We ran r2SCAN meta-GGA on an O atom (bonded to 4 Zn; 3.07 Å from the defect) at an O vacancy holding two H (charge 0; as two H on metals; the missing O was bonded to 4 Zn; nearest metals Zn at 1.6 Å, Zn at 2.1 Å, Zn at 2.1 Å, Zn at 2.7 Å and Zn at 3.5 Å) in amorphous Ga-Zn oxide (Ga:Zn = 1:5) (remark: such values missed their lab check; a learned potential made the glass; includes a lasting rearrangement of the glass) and found that its quadrupole coupling C_Q of ¹⁷O is -1.30 MHz and its field-gradient asymmetry η is 0.77.
We ran LAK on r²SCAN geometries on an O atom (bonded to 2 In and 2 Zn; 3.44 Å from the defect) at interstitial H (charge -1; as H on metal; nearest metals In at 1.8 Å, In at 1.9 Å, Zn at 2.6 Å, In at 3.2 Å and Zn at 3.5 Å) in amorphous In-Zn oxide (In:Zn = 2:1) (remark: such values missed their lab check; a learned potential made the glass; usually not the lowest form at this charge) and found that its quadrupole coupling C_Q of ¹⁷O is -1.40 MHz.
We ran HSE06 on r²SCAN geometries on an O atom (bonded to 2 In and 1 Ga; 2.94 Å from the defect) at an O vacancy holding one H (charge +1; as H on metal; the missing O was bonded to 3 In and 1 Ga; nearest metals In at 2.1 Å, In at 2.1 Å, Ga at 2.4 Å, In at 2.6 Å and In at 3.6 Å) in amorphous In-Ga oxide (In:Ga = 3:1) (remark: such values missed their lab check; a learned potential made the glass) and found that its quadrupole coupling C_Q of ¹⁷O is 4.84 MHz.
We ran LAK on r²SCAN geometries on an O atom (bonded to 2 In and 2 Ga; 2.66 Å from the defect) at an O vacancy holding one H (charge +1; as H on metal; the missing O was bonded to 2 In and 1 Ga; nearest metals Ga at 1.9 Å, In at 2.3 Å, In at 2.6 Å, In at 3.2 Å and In at 3.4 Å) in amorphous indium-gallium oxide (2:1 In:Ga) (remark: such values missed their lab check; a learned potential made the glass; the sign means little, as η is near 1) and found that its quadrupole coupling C_Q of ¹⁷O is 2.24 MHz.
When an O atom (bonded to 1 Ga and 2 Zn; to 1 Ga and 3 Zn without the defect; 2.72 Å from the defect) at an O vacancy (charge 0; the missing O was bonded to 2 Ga and 2 Zn; nearest metals Ga at 1.5 Å, Ga at 1.6 Å, Zn at 2.5 Å, Zn at 2.8 Å and Zn at 3.3 Å) in amorphous In-Ga-Zn-O (In:Ga:Zn = 1:1:4) is calculated with LAK on r²SCAN geometries (remark: such values missed their lab check; a learned potential made the glass; includes a lasting rearrangement of the glass), the quadrupole coupling C_Q of ¹⁷O is 4.39 MHz.
When an O atom (bonded to 3 In and 1 Zn; 2.62 Å from the defect) at an O vacancy holding one H (charge -1; as H on metal; the missing O was bonded to 2 In and 1 Ga; nearest metals In at 1.8 Å, In at 1.8 Å, Ga at 2.1 Å, In at 3.1 Å and Ga at 3.2 Å) in amorphous In-Ga-Zn-O (In:Ga:Zn = 4:2:3) is calculated with LAK on r²SCAN geometries (remark: such values missed their lab check; a learned potential made the glass; it may ionize in a larger cell; metals trap two of the electrons, and in HSE06 such forms are almost never as stable as charge +1), the quadrupole coupling C_Q of ¹⁷O is -1.54 MHz.
When an O atom (bonded to 2 Ga and 1 Zn; 2.77 Å from the defect) at an O vacancy holding two H (charge +2; as one H on metal and a hydroxyl; the missing O was bonded to 2 Ga and 2 Zn; nearest metals Ga at 1.9 Å, Zn at 1.9 Å, Ga at 2.4 Å, Zn at 2.5 Å and Zn at 3.3 Å) in amorphous gallium-zinc oxide (2:1 Ga:Zn) is calculated with r2SCAN meta-GGA (remark: such values missed their lab check; a learned potential made the glass), the quadrupole coupling C_Q of ¹⁷O is 5.47 MHz and the field-gradient asymmetry η is 0.30.
When an O atom (bonded to 1 In and 2 Ga at 1.81 to 2.22 Å) in amorphous indium-gallium oxide (1:5 In:Ga) (no defects, quench #6) is calculated with r²SCAN with semicore states (remark: such values missed their lab check; a learned potential made the glass), the quadrupole coupling C_Q of ¹⁷O is 5.20 MHz.
When an O atom (bonded to 1 In and 3 Ga; 2.97 Å from the defect) at an O vacancy holding one H (charge +1; as H on metal; the missing O was bonded to 1 In, 1 Ga and 2 Zn; nearest metals Zn at 1.9 Å, Zn at 2.0 Å, Ga at 2.1 Å, In at 2.4 Å and In at 3.3 Å) in amorphous In-Ga-Zn-O (In:Ga:Zn = 2:3:1) is calculated with r2SCAN meta-GGA (remark: such values missed their lab check; a learned potential made the glass), the quadrupole coupling C_Q of ¹⁷O is 3.06 MHz and the field-gradient asymmetry η is 0.44.
When an O atom (bonded to 1 In and 2 Ga; 3.23 Å from the defect) at interstitial H (charge -1; as H on metal; nearest metals Ga at 1.7 Å, In at 1.9 Å, In at 2.4 Å, Ga at 2.9 Å and Ga at 3.4 Å) in amorphous In-Ga oxide (In:Ga = 1:2) is calculated with HSE06 on r²SCAN geometries (remark: such values missed their lab check; a learned potential made the glass; usually not the lowest form at this charge), the quadrupole coupling C_Q of ¹⁷O is 5.55 MHz.
When an O atom (of a hydroxyl; neighbours Zn at 1.90 Å (which has 4 O), Zn at 1.95 Å (4 O), Ga at 2.26 Å (5 O); H at 1.005 Å; 1.01 Å from the defect) at interstitial H (charge +1; as a hydroxyl; nearest metals Ga at 2.3 Å, Zn at 2.4 Å, Zn at 2.4 Å, Ga at 2.7 Å and Ga at 3.0 Å) in amorphous In-Ga-Zn-O (In:Ga:Zn = 1:4:1) is calculated with HSE06 on r²SCAN geometries (remark: such values missed their lab check; a learned potential made the glass), the quadrupole coupling C_Q of ¹⁷O is -4.13 MHz and the field-gradient asymmetry η is 0.56.
When an O atom (bonded to 3 Ga; 2.58 Å from the defect) at an O vacancy (charge 0; the missing O was bonded to 3 Ga; nearest metals Ga at 1.4 Å, Ga at 1.7 Å, Ga at 2.3 Å, Ga at 3.0 Å and Ga at 3.6 Å) in a-Ga2O3 is calculated with HSE06 on r²SCAN geometries (remark: such values missed their lab check; a learned potential made the glass), the quadrupole coupling C_Q of ¹⁷O is 5.97 MHz.
We ran LAK on r²SCAN geometries on an O atom (bonded to 2 In and 1 Zn at 1.91 to 2.12 Å) in amorphous In-Ga-Zn-O (In:Ga:Zn = 5:1:6) (no defects, quench #7) (remark: such values missed their lab check; a learned potential made the glass) and found that its quadrupole coupling C_Q of ¹⁷O is 4.95 MHz.
We ran r²SCAN with semicore states on an O atom (bonded to 4 Ga at 1.87 to 2.11 Å) in amorphous gallium-zinc oxide (5:1 Ga:Zn) (no defects, quench #5) (remark: such values missed their lab check; a learned potential made the glass) and found that its quadrupole coupling C_Q of ¹⁷O is 2.66 MHz.
We ran HSE06 on r²SCAN geometries on an O atom (bonded to 1 Ga and 3 Zn; 2.46 Å from the defect) at an O vacancy holding two H (charge +2; as one H on metal and a hydroxyl; the missing O was bonded to 2 Ga and 1 Zn; nearest metals Ga at 1.9 Å, Ga at 1.9 Å, Ga at 2.9 Å, Zn at 3.0 Å and Zn at 3.3 Å) in amorphous gallium-zinc oxide (1:2 Ga:Zn) (remark: such values missed their lab check; a learned potential made the glass) and found that its quadrupole coupling C_Q of ¹⁷O is 3.09 MHz.
We ran HSE06 on r²SCAN geometries on an O atom (bonded to 3 In and 1 Ga; 2.86 Å from the defect) at an O vacancy holding one H (charge -1; as H on metal; the missing O was bonded to 2 In and 1 Ga; nearest metals Ga at 1.7 Å, In at 1.8 Å, In at 2.2 Å, Ga at 3.1 Å and Ga at 3.4 Å) in amorphous In-Ga-Zn-O (In:Ga:Zn = 3:2:1) (remark: such values missed their lab check; a learned potential made the glass; it may ionize in a larger cell; metals trap two of the electrons, and in HSE06 such forms are almost never as stable as charge +1) and found that its quadrupole coupling C_Q of ¹⁷O is -1.06 MHz.
We ran r2SCAN meta-GGA on an O atom (bonded to 2 In and 1 Zn; 3.20 Å from the defect) at interstitial H (charge +1; as a hydroxyl; nearest metals Ga at 2.3 Å, Ga at 2.6 Å, In at 2.8 Å, Zn at 2.9 Å and In at 3.0 Å) in amorphous phase of InGaZnO4 (3 K/ps quench) (remark: such values missed their lab check; a learned potential made the glass; includes a lasting rearrangement of the glass) and found that its quadrupole coupling C_Q of ¹⁷O is 5.19 MHz and its field-gradient asymmetry η is 0.22.
We ran LAK on r²SCAN geometries on an O atom (bonded to 1 In and 2 Zn; 3.48 Å from the defect) at an O vacancy holding one H (charge +1; as H on metal; the missing O was bonded to 3 In; nearest metals In at 2.1 Å, In at 2.2 Å, In at 2.6 Å, Ga at 2.7 Å and Ga at 3.2 Å) in amorphous In-Ga-Zn-O (In:Ga:Zn = 2:1:3) (remark: such values missed their lab check; a learned potential made the glass) and found that its quadrupole coupling C_Q of ¹⁷O is 3.55 MHz.
We ran r2SCAN meta-GGA on an O atom (bonded to 2 In and 2 Zn; 3.38 Å from the defect) at an O vacancy holding two H (charge 0; as two H on metals; the missing O was bonded to 3 In and 1 Zn; nearest metals In at 2.0 Å, Zn at 2.1 Å, In at 2.2 Å, In at 2.3 Å and Zn at 3.6 Å) in amorphous In-Ga-Zn-O (In:Ga:Zn = 2:1:2) (remark: such values missed their lab check; a learned potential made the glass; the sign means little, as η is near 1) and found that its quadrupole coupling C_Q of ¹⁷O is 2.20 MHz and its field-gradient asymmetry η is 0.96.
When an O atom (bonded to 2 In and 1 Ga; 3.34 Å from the defect) at an O vacancy with one H 4.0 Å away (charge -1; as H on metal; the missing O was bonded to 2 In and 2 Zn; the metals nearest to the vacant site are In at 1.3 Å, In at 1.7 Å, In at 2.8 Å, Zn at 3.8 Å and Ga at 3.8 Å) in amorphous In-Ga-Zn-O (In:Ga:Zn = 3:1:2) is calculated with r2SCAN meta-GGA (remark: such values missed their lab check; a learned potential made the glass; metals trap two of the electrons, and in HSE06 such forms are almost never as stable as charge +1), the quadrupole coupling C_Q of ¹⁷O is 4.93 MHz and the field-gradient asymmetry η is 0.57.
We ran r²SCAN with semicore states on an O atom (bonded to 1 In, 1 Ga and 1 Zn at 1.82 to 2.04 Å) in amorphous In-Ga-Zn-O (In:Ga:Zn = 3:1:1) (no defects, quench #5) (remark: such values missed their lab check; a learned potential made the glass) and found that its quadrupole coupling C_Q of ¹⁷O is 5.11 MHz.
We ran HSE06 on r²SCAN geometries on an O atom (bonded to 3 In and 1 Ga; 2.61 Å from the defect) at an O vacancy holding one H (charge -1; as H on metal; the missing O was bonded to 2 In and 1 Ga; nearest metals In at 2.0 Å, In at 2.1 Å, Ga at 2.1 Å, Zn at 2.7 Å and Zn at 3.2 Å) in amorphous In-Ga-Zn-O (In:Ga:Zn = 2:1:1) (remark: such values missed their lab check; a learned potential made the glass; it may ionize in a larger cell; metals trap two of the electrons, and in HSE06 such forms are almost never as stable as charge +1) and found that its quadrupole coupling C_Q of ¹⁷O is -3.88 MHz.
We ran HSE06 on r²SCAN geometries on an O atom (bonded to 4 In; 3.07 Å from the defect) at an O vacancy (charge +2; the missing O was bonded to 2 In and 1 Ga; nearest metals In at 2.3 Å, In at 2.4 Å, Ga at 3.3 Å, In at 3.4 Å and In at 3.6 Å) in amorphous indium-gallium oxide (1:1 In:Ga) (remark: such values missed their lab check; a learned potential made the glass) and found that its quadrupole coupling C_Q of ¹⁷O is -1.87 MHz.
When an O atom (bonded to 1 In, 1 Ga and 2 Zn; 3.01 Å from the defect) at interstitial H (charge -1; as a hydroxyl; nearest metals Zn at 2.4 Å, Zn at 2.5 Å, In at 2.7 Å, In at 3.0 Å and Zn at 3.1 Å) in amorphous In-Ga-Zn-O (In:Ga:Zn = 5:1:3) is calculated with LAK on r²SCAN geometries (remark: such values missed their lab check; a learned potential made the glass; it may ionize in a larger cell; metals trap two of the electrons, and in HSE06 such forms are almost never as stable as charge +1), the quadrupole coupling C_Q of ¹⁷O is 2.88 MHz.
When an O atom (bonded to 2 In and 2 Zn; 2.88 Å from the defect) at an O vacancy (charge 0; the missing O was bonded to 3 In and 2 Zn; nearest metals Zn at 1.6 Å, In at 1.9 Å, In at 2.4 Å, Zn at 2.4 Å and In at 2.7 Å) in amorphous In-Zn oxide (In:Zn = 1:2) is calculated with r2SCAN meta-GGA (remark: such values missed their lab check; a learned potential made the glass; includes a lasting rearrangement of the glass), the quadrupole coupling C_Q of ¹⁷O is 3.43 MHz and the field-gradient asymmetry η is 0.30.
We ran r²SCAN with semicore states on an O atom (bonded to 1 Ga and 3 Zn at 1.86 to 2.09 Å) in amorphous gallium-zinc oxide (1:1 Ga:Zn) (no defects, quench #5) (remark: such values missed their lab check; a learned potential made the glass) and found that its quadrupole coupling C_Q of ¹⁷O is 3.77 MHz.
When an O atom (bonded to 1 Ga and 3 Zn; 2.75 Å from the defect) at an O vacancy (charge 0; the missing O was bonded to 2 Ga and 1 Zn; nearest metals Zn at 1.5 Å, Ga at 1.8 Å, Ga at 2.1 Å, Zn at 3.1 Å and Zn at 3.3 Å) in amorphous In-Ga-Zn-O (In:Ga:Zn = 1:1:2) is calculated with LAK on r²SCAN geometries (remark: such values missed their lab check; a learned potential made the glass; includes a lasting rearrangement of the glass; the sign means little, as η is near 1), the quadrupole coupling C_Q of ¹⁷O is -2.81 MHz.
We ran HSE06 on r²SCAN geometries on an O atom (bonded to 3 In and 1 Ga; 2.65 Å from the defect) at an O vacancy holding two H (charge +2; as one H on metal and a hydroxyl; the missing O was bonded to 3 In and 1 Ga; nearest metals Ga at 1.8 Å, In at 2.2 Å, In at 2.5 Å, In at 2.8 Å and In at 3.6 Å) in amorphous In-Ga-Zn-O (In:Ga:Zn = 10:1:1) (remark: such values missed their lab check; a learned potential made the glass; includes a lasting rearrangement of the glass) and found that its quadrupole coupling C_Q of ¹⁷O is -2.19 MHz.
When an O atom (bonded to 2 Ga and 1 Zn at 1.83 to 2.01 Å) in amorphous In-Ga-Zn oxide (In:Ga:Zn = 1:3:2) (defect-free, quenched sample 6) is calculated with r²SCAN with semicore states (remark: such values missed their lab check; a learned potential made the glass), the quadrupole coupling C_Q of ¹⁷O is -3.75 MHz.
We ran LAK on r²SCAN geometries on an O atom (bonded to 3 Ga; 2.36 Å from the defect) at an O vacancy with two H 2.2 and 4.7 Å away (charge +2; as one H on metal and a hydroxyl; the missing O was bonded to 2 In, 1 Ga and 1 Zn; the metals nearest to the vacant site are Zn at 2.0 Å, Ga at 2.1 Å, In at 2.5 Å, In at 2.9 Å and Ga at 3.2 Å) in amorphous In-Ga-Zn-O (In:Ga:Zn = 1:2:1) (remark: such values missed their lab check; a learned potential made the glass) and found that its quadrupole coupling C_Q of ¹⁷O is 5.14 MHz.
We ran r²SCAN with semicore states on an O atom (bonded to 2 In and 2 Zn at 1.94 to 2.19 Å) in amorphous indium-zinc oxide (1:5 In:Zn) (no defects, quench #3) (remark: such values missed their lab check; a learned potential made the glass) and found that its quadrupole coupling C_Q of ¹⁷O is 2.18 MHz.